First-principles data

When a freestanding sheet of Hf₂ZrS₆ (C2/m, monoclinic) (1-layer) is calculated with RPBE, the valence band maximum below the vacuum level is 6.22 eV.
We ran DFT (r2SCAN) on a (010) slab of PtGe₂ (Pnnm, orthorhombic) (12.4-Å-thick slab) and found that its density of states N(E) averaged over approximately E_F ± 0.2 eV is 0.408 states/eV per atom.
We ran DFT-PBEsol on a (010) slab of TaNb₂WO₈ (Cmm2, orthorhombic) (10.5-Å-thick slab) and found that its density of states N(E) averaged over approximately E_F ± 0.2 eV is 0.400 states/eV per atom.
When the point defect Hf_Cu in Cu (on 1 of 27 sublattice sites) is calculated with DFT-PBEsol, the substitution energy is 0.35 eV.
When the point defect Hf_Zr in ZrN (P6₃/mmc, hexagonal) (5.56% Hf substitution) is calculated with DFT (r2SCAN), the density of states N(E) averaged over approximately E_F ± 0.4 eV is 0.257 states/eV per atom.
When the neutral point defect Ge_Si (site 2 of 5) in Sn₄Ge₃Si₅ (Cm, monoclinic) (36-site supercell) is calculated with DFT (r2SCAN) (remark: doubtful), the calculated HOMO-LUMO energy gap ΔE_HL is 0.295 eV.
We ran DFT-PBEsol on a (100) slab of ordered CoGe₀.₅Si₀.₅ (P2₁, monoclinic) (8.9-Å-thick slab) and found that its average distance from each atom to its closest neighbor is 2.317 angstrom, its film thickness (nucleus to nucleus) is 7.680 angstrom and its separation of the closest pair of atoms is 2.266 angstrom.
When a (10-10) slab of δ′-NbN (P6₃/mmc, hexagonal) (5.1-Å-thick slab) is calculated with DFT-PBEsol, the γ_surf is 2.48 J/m^2.
When a neutral Ga vacancy (site 2 of 3) in InGa5N6 (R3) (24-atom cell) is calculated with optB88-vdW, the calculated largest energy gap near the Fermi level is 0.711 eV and the calculated HOMO-LUMO energy gap ΔE_HL is 0.213 eV.
We ran DFT-PBE on NbP (P-6m2, hexagonal) (remark: doubtful) and found that its density of states N(E) averaged over approximately E_F ± 0.2 eV is 0.263 states/eV per atom.
When TaNb₂Ru₉ (P-3m1, trigonal) is calculated with DFT-PBEsol, the a-axis length is 5.446 angstrom, the unit cell dimension c is 6.674 angstrom, the crystallographic density D_x is 12.37 g/cm³, the average distance from each atom to its closest neighbor is 2.722 angstrom and the average distance between Nb and its 12 nearest neighbours is 2.723 angstrom.
Experiment gives the (110) surface of GaSb (F-43m) an electron affinity of 4.06 eV (single crystal, (110) face, photoelectric threshold minus gap). When a (110) slab of GaSb (8.6-Å-thick slab) is calculated with DFT-PBEsol, the electron affinity χ is 4.04 eV.
We ran DFT (LDA) on the (110) surface of Li2ZnGe (F-43m) (8.6 Å film) and found that its density of states N(E) averaged over approximately E_F ± 0.2 eV is 0.088 states/eV per atom.
We ran DFT-PBEsol on the (11-20) surface of MgCdSTe (R3m) (8.6 Å film) and found that its γ_surf is 0.31 J/m^2.
When a neutral Pb-on-Se antisite in Pb2SSe (P4/nmm) (32-atom cell) is calculated with DFT-PBEsol, the average outward relaxation of the first-neighbor shell around the defect is 0.065 angstrom and the maximum host-atom displacement is 0.136 angstrom.
We ran DFT (LDA) on a (0001) slab of FeRu₃ (P6₃/mmc, hexagonal) (4.2-Å-thick slab) (remark: doubtful: it includes the strain energy of another functional's geometry) and found that its γ_surf is 3.08 J/m^2.